PBEsol gives Al2PSb (space group Pmc21) a formation energy from the elements of -0.30 eV/atom.
WC gives RbSnInCl6 (space group P312) a formation energy from the elements of -1.33 eV/atom.
r2SCAN gives KLu2FeO6 (space group R-3) a formation energy from the elements of -2.52 eV/atom.
r2SCAN predicts that Ca$_{2}$Zn$_{3}$Se$_{4}$Te (space group R3m) has a formation energy from the elements of -1.12 eV/atom.
r2SCAN gives MoPbO$_{4}$ (space group P2$_{1}$3) a formation energy from the elements of -1.95 eV/atom. As measured, MoPbO4 (wulfenite, I41/a) has a formation enthalpy of -1051.9 kJ/mol (298.15 K).
PBEsol predicts that MgB$_{2}$Se$_{4}$ (space group I4/m) has a formation energy from the elements of -0.36 eV/atom.
LDA predicts that La$_{3}$In$_{2}$Ga (space group P$\bar{3}$m1) has a formation energy from the elements of -0.54 eV/atom.
LDA gives NaTiSe$_{2}$ (space group I$\bar{4}$m2) a formation energy from the elements of -0.95 eV/atom.
HSE06 predicts that Zn$_{2}$GeSiSb$_{4}$ (space group I$\bar{4}$2m) has a formation energy from the elements of -0.02 eV/atom.
PET-OMat-S (machine-learned potential) predicts that SrMg$_{2}$P$_{2}$ (space group I4/mmm) has a formation energy from the elements of -0.85 eV/atom.
MS2 gives CuInSb (space group P3m1) (remark: doubtful: it includes the strain energy of another functional's geometry) a formation energy from the elements of 0.09 eV/atom.
TPSS predicts that CuAl$_{2}$Se$_{3}$Br (space group Cm) (remark: doubtful: it includes the strain energy of another functional's geometry) has a formation energy from the elements of -0.76 eV/atom.
r2SCAN predicts that Pb$_{6}$HfO$_{8}$ (space group Fm$\bar{3}$m) has a formation energy from the elements of -1.55 eV/atom.
HSE06 predicts that Ba3SeTe2 (space group Immm) has a formation energy from the elements of -2.12 eV/atom.
LDA predicts that Tl$_{4}$O$_{4}$ClFI$_{2}$ (space group Fmm2) (remark: doubtful: it includes the strain energy of another functional's geometry) has a formation energy from the elements of -0.98 eV/atom.
PET-OMAD-S (machine-learned potential) predicts that TiIrP (space group F$\bar{4}$3m) has a formation energy from the elements of -0.90 eV/atom.
r2SCAN+D3(BJ) predicts that C$_{3}$FN (space group P2$_{1}$/m) has a formation energy from the elements of 0.40 eV/atom.
HSE06 gives Cs$_{2}$KPdCl$_{5}$F (space group Cm) a formation energy from the elements of -1.60 eV/atom.
LDA gives MgBeSnPbP$_{2}$As$_{2}$ (space group P1) (remark: doubtful: it includes the strain energy of another functional's geometry) a formation energy from the elements of -0.14 eV/atom.
PBEsol predicts that ordered Mg$_{0.6}$Zn$_{0.4}$S (space group R3m) has a formation energy from the elements of -1.17 eV/atom.
r2SCAN predicts that Nb$_{2}$PdNiZn$_{2}$In$_{2}$ (space group P$\bar{4}$m2) has a formation energy from the elements of -0.03 eV/atom.
LDA predicts that ordered Al$_{0.25}$In$_{0.75}$N (space group P$\bar{4}$3m) (remark: doubtful: it includes the strain energy of another functional's geometry) has a formation energy from the elements of -0.51 eV/atom.
r2SCAN gives MoB2 (space group Pmmn) a formation energy from the elements of -0.35 eV/atom. As measured, MoB2 (phase not stated) has a formation enthalpy of -23 kcal/mol (298 K).
r2SCAN+SOC predicts that Hf$_{2}$WTiSi$_{4}$ (space group Pmm2) (remark: doubtful: it includes the strain energy of another functional's geometry) has a formation energy from the elements of -0.29 eV/atom.